{"compound": "KScVO4F", "space_group": "Pna21", "system": "temperature: 300", "method": "r2SCAN", "r2SCAN BTE 4ph share of heat-carrying phonon scattering at T = 300 K [%]": 18.1, "phonon mean-free-path at a normalised accumulated thermal conductivity of 0.5 at 300 K (Peierls–Boltzmann equation, r²SCAN) [nm]": 5.5}
{"compound": "orthorhombic VPO4", "space_group": "Cmcm", "system": "temperature: 300", "method": "r2SCAN", "r2SCAN BTE 4ph share of heat-carrying phonon scattering at T = 300 K [%]": 3.3, "phonon mean-free-path at a normalised accumulated thermal conductivity of 0.5 at 300 K (Peierls–Boltzmann equation, r²SCAN) [nm]": 47.4}
{"compound": "BaMn2As2", "space_group": "I4/mmm", "system": "temperature: 300", "method": "r2SCAN", "r2SCAN BTE 4ph share of heat-carrying phonon scattering at T = 300 K [%]": 13.9, "phonon mean-free-path at a normalised accumulated thermal conductivity of 0.5 at 300 K (Peierls–Boltzmann equation, r²SCAN) [nm]": 17.9}
{"compound": "Tb4FeCr3O12", "space_group": "P-1", "system": "temperature: 300", "method": "r2SCAN+rVV10", "r2SCAN BTE 4ph share of heat-carrying phonon scattering at T = 300 K [%]": 6.7, "phonon mean-free-path at a normalised accumulated thermal conductivity of 0.5 at 300 K (Peierls–Boltzmann equation, r²SCAN) [nm]": 80.6}
{"compound": "BeAlB", "space_group": "F-43m", "system": "temperature: 300, grain: 20", "method": "r2SCAN+rVV10", "r2SCAN BTE 4ph share of heat-carrying phonon scattering at T = 300 K [%]": 5.2, "phonon mean-free-path at a normalised accumulated thermal conductivity of 0.5 at 300 K (Peierls–Boltzmann equation, r²SCAN) [nm]": 80.3}
{"compound": "CdO", "space_group": "F-43m", "system": "temperature: 300", "method": "r2SCAN", "r2SCAN BTE 4ph share of heat-carrying phonon scattering at T = 300 K [%]": 20.4, "phonon mean-free-path at a normalised accumulated thermal conductivity of 0.5 at 300 K (Peierls–Boltzmann equation, r²SCAN) [nm]": 32.9, "r2SCAN gain in phonon thermal conductivity at 300 K with all elements monoisotopic [%]": 3.6}
{"compound": "BeV4Se7S", "space_group": "R3m", "system": "temperature: 300", "method": "r2SCAN", "r2SCAN BTE 4ph share of heat-carrying phonon scattering at T = 300 K [%]": 2.1, "phonon mean-free-path at a normalised accumulated thermal conductivity of 0.5 at 300 K (Peierls–Boltzmann equation, r²SCAN) [nm]": 143.5}
{"compound": "Ta2V4O9", "space_group": "P-3c1", "system": "temperature: 300", "method": "r2SCAN", "r2SCAN BTE 4ph share of heat-carrying phonon scattering at T = 300 K [%]": 4.7, "phonon mean-free-path at a normalised accumulated thermal conductivity of 0.5 at 300 K (Peierls–Boltzmann equation, r²SCAN) [nm]": 111.6}
{"compound": "VMoTe2Cl2", "space_group": "P3m1", "system": "temperature: 300, grain: 50", "method": "r2SCAN+rVV10", "r2SCAN BTE 4ph share of heat-carrying phonon scattering at T = 300 K [%]": 7.9, "phonon mean-free-path at a normalised accumulated thermal conductivity of 0.5 at 300 K (Peierls–Boltzmann equation, r²SCAN) [nm]": 69.3, "lattice thermal conductivity relative to bulk for a grain size of 50 nm at 300 K (dispersion-corrected r2SCAN) [%]": 44}
{"compound": "Ag2CdGeTe4", "space_group": "I-42m", "system": "temperature: 300", "method": "r2SCAN+rVV10", "r2SCAN BTE 4ph share of heat-carrying phonon scattering at T = 300 K [%]": 31.6, "phonon mean-free-path at a normalised accumulated thermal conductivity of 0.5 at 300 K (Peierls–Boltzmann equation, r²SCAN) [nm]": 12.2}
{"compound": "CeCmO4", "space_group": "I4_1/amd", "system": "temperature: 300", "method": "r2SCAN", "r2SCAN BTE 4ph share of heat-carrying phonon scattering at T = 300 K [%]": 3.0, "phonon mean-free-path at a normalised accumulated thermal conductivity of 0.5 at 300 K (Peierls–Boltzmann equation, r²SCAN) [nm]": 18.1}
{"compound": "Ti2SiN", "space_group": "P63/mmc", "system": "temperature: 300", "method": "r2SCAN", "r2SCAN BTE 4ph share of heat-carrying phonon scattering at T = 300 K [%]": 4.0, "phonon mean-free-path at a normalised accumulated thermal conductivity of 0.5 at 300 K (Peierls–Boltzmann equation, r²SCAN) [nm]": 61.2}
{"compound": "TmCuO2", "space_group": "R-3m", "system": "temperature: 300", "method": "r2SCAN", "r2SCAN BTE 4ph share of heat-carrying phonon scattering at T = 300 K [%]": 16.1, "phonon mean-free-path at a normalised accumulated thermal conductivity of 0.5 at 300 K (Peierls–Boltzmann equation, r²SCAN) [nm]": 174.3}
{"compound": "La3Ag3Sc4Ge6O24", "space_group": "I4122", "system": "temperature: 300", "method": "r2SCAN", "r2SCAN BTE 4ph share of heat-carrying phonon scattering at T = 300 K [%]": 13.1, "phonon mean-free-path at a normalised accumulated thermal conductivity of 0.5 at 300 K (Peierls–Boltzmann equation, r²SCAN) [nm]": 78.9}
{"compound": "TiTaRu4AlSi", "space_group": "P4/mmm", "system": "temperature: 300", "method": "r2SCAN", "r2SCAN BTE 4ph share of heat-carrying phonon scattering at T = 300 K [%]": 2.8, "phonon mean-free-path at a normalised accumulated thermal conductivity of 0.5 at 300 K (Peierls–Boltzmann equation, r²SCAN) [nm]": 39.6}
{"compound": "Ta2O5", "space_group": "C2/c", "system": "temperature: 300", "method": "r2SCAN", "r2SCAN BTE 4ph share of heat-carrying phonon scattering at T = 300 K [%]": 10.6, "phonon mean-free-path at a normalised accumulated thermal conductivity of 0.5 at 300 K (Peierls–Boltzmann equation, r²SCAN) [nm]": 13.4}
{"compound": "TcAlGe", "space_group": "P4/mmm", "system": "temperature: 300", "method": "r2SCAN", "r2SCAN BTE 4ph share of heat-carrying phonon scattering at T = 300 K [%]": 10.2, "phonon mean-free-path at a normalised accumulated thermal conductivity of 0.5 at 300 K (Peierls–Boltzmann equation, r²SCAN) [nm]": 27.4, "r2SCAN gain in phonon thermal conductivity at 300 K with all elements monoisotopic [%]": 5.4}
{"compound": "InCTe", "space_group": "P-6m2", "system": "temperature: 300", "method": "r2SCAN+rVV10", "r2SCAN BTE 4ph share of heat-carrying phonon scattering at T = 300 K [%]": 6.0, "phonon mean-free-path at a normalised accumulated thermal conductivity of 0.5 at 300 K (Peierls–Boltzmann equation, r²SCAN) [nm]": 155.8}
{"compound": "CrIrTeO6", "space_group": "P4_2nm", "system": "temperature: 300", "method": "r2SCAN", "r2SCAN BTE 4ph share of heat-carrying phonon scattering at T = 300 K [%]": 13.1, "phonon mean-free-path at a normalised accumulated thermal conductivity of 0.5 at 300 K (Peierls–Boltzmann equation, r²SCAN) [nm]": 62.4}
{"compound": "Sr9Cd4Bi8Te", "space_group": "Pbam", "system": "temperature: 300", "method": "r2SCAN+rVV10", "r2SCAN BTE 4ph share of heat-carrying phonon scattering at T = 300 K [%]": 13.9, "phonon mean-free-path at a normalised accumulated thermal conductivity of 0.5 at 300 K (Peierls–Boltzmann equation, r²SCAN) [nm]": 16.4}
{"compound": "Tb4Fe2O9", "space_group": "P2_1/c", "system": "temperature: 300", "method": "r2SCAN", "r2SCAN BTE 4ph share of heat-carrying phonon scattering at T = 300 K [%]": 11.0, "phonon mean-free-path at a normalised accumulated thermal conductivity of 0.5 at 300 K (Peierls–Boltzmann equation, r²SCAN) [nm]": 34.6}
{"compound": "In4Te2S", "space_group": "Pnnm", "system": "temperature: 300", "method": "r2SCAN+rVV10", "r2SCAN BTE 4ph share of heat-carrying phonon scattering at T = 300 K [%]": 20.0, "phonon mean-free-path at a normalised accumulated thermal conductivity of 0.5 at 300 K (Peierls–Boltzmann equation, r²SCAN) [nm]": 10.6}
{"compound": "Ca2CdBi2", "space_group": "Pm", "system": "temperature: 300", "method": "r2SCAN+rVV10", "r2SCAN BTE 4ph share of heat-carrying phonon scattering at T = 300 K [%]": 11.7, "phonon mean-free-path at a normalised accumulated thermal conductivity of 0.5 at 300 K (Peierls–Boltzmann equation, r²SCAN) [nm]": 20.1}
{"compound": "MnCN2", "space_group": "R-3m", "system": "temperature: 300", "method": "r2SCAN", "r2SCAN BTE 4ph share of heat-carrying phonon scattering at T = 300 K [%]": 20.0, "phonon mean-free-path at a normalised accumulated thermal conductivity of 0.5 at 300 K (Peierls–Boltzmann equation, r²SCAN) [nm]": 14.9}
{"compound": "Gd2MgSiO6", "space_group": "P2_1/c", "system": "temperature: 300", "method": "r2SCAN", "r2SCAN BTE 4ph share of heat-carrying phonon scattering at T = 300 K [%]": 4.1, "phonon mean-free-path at a normalised accumulated thermal conductivity of 0.5 at 300 K (Peierls–Boltzmann equation, r²SCAN) [nm]": 88.2}
{"compound": "Sm3NbO7", "space_group": "P2_1/c", "system": "temperature: 300", "method": "r2SCAN", "r2SCAN BTE 4ph share of heat-carrying phonon scattering at T = 300 K [%]": 11.5, "phonon mean-free-path at a normalised accumulated thermal conductivity of 0.5 at 300 K (Peierls–Boltzmann equation, r²SCAN) [nm]": 14.6}
{"compound": "Al8Si15As9", "space_group": "P-4m2", "system": "temperature: 300", "method": "r2SCAN", "r2SCAN BTE 4ph share of heat-carrying phonon scattering at T = 300 K [%]": 11.0, "phonon mean-free-path at a normalised accumulated thermal conductivity of 0.5 at 300 K (Peierls–Boltzmann equation, r²SCAN) [nm]": 160.9}
{"compound": "CeHfTaO6", "space_group": "P312", "system": "temperature: 300", "method": "r2SCAN", "r2SCAN BTE 4ph share of heat-carrying phonon scattering at T = 300 K [%]": 5.1, "phonon mean-free-path at a normalised accumulated thermal conductivity of 0.5 at 300 K (Peierls–Boltzmann equation, r²SCAN) [nm]": 28.3}
{"compound": "V2SiSe4", "space_group": "Pnma", "system": "temperature: 300", "method": "r2SCAN", "r2SCAN BTE 4ph share of heat-carrying phonon scattering at T = 300 K [%]": 4.0, "phonon mean-free-path at a normalised accumulated thermal conductivity of 0.5 at 300 K (Peierls–Boltzmann equation, r²SCAN) [nm]": 74.6}
{"compound": "Zn2PdO3", "space_group": "P-4m2", "system": "temperature: 300", "method": "r2SCAN", "r2SCAN BTE 4ph share of heat-carrying phonon scattering at T = 300 K [%]": 11.8, "phonon mean-free-path at a normalised accumulated thermal conductivity of 0.5 at 300 K (Peierls–Boltzmann equation, r²SCAN) [nm]": 57.0}
{"compound": "Sm3O3(PO4)", "space_group": "C2/m", "system": "temperature: 300", "method": "r2SCAN", "r2SCAN BTE 4ph share of heat-carrying phonon scattering at T = 300 K [%]": 11.0, "phonon mean-free-path at a normalised accumulated thermal conductivity of 0.5 at 300 K (Peierls–Boltzmann equation, r²SCAN) [nm]": 40.1}
{"compound": "HgMn2S3", "space_group": "P3m1", "system": "temperature: 300", "method": "r2SCAN", "r2SCAN BTE 4ph share of heat-carrying phonon scattering at T = 300 K [%]": 25.5, "phonon mean-free-path at a normalised accumulated thermal conductivity of 0.5 at 300 K (Peierls–Boltzmann equation, r²SCAN) [nm]": 8.6}